Simulation summary

1. ZrC (Fm3̄m, no. 225), solute Ir atoms, rich limits set by the pure elements or spontaneous vacancies, ignoring other compounds: DFT (r2SCAN) (remark: this method missed its lab check; this route is in doubt) activation energy for Zr-vacancy-mediated diffusion at equilibrium under Zr-rich conditions, referenced to the most stable site 10.51 eV, equilibrium activation energy for diffusion by the Zr vacancy mechanism, relative to its most stable site (C-rich limit) 9.37 eV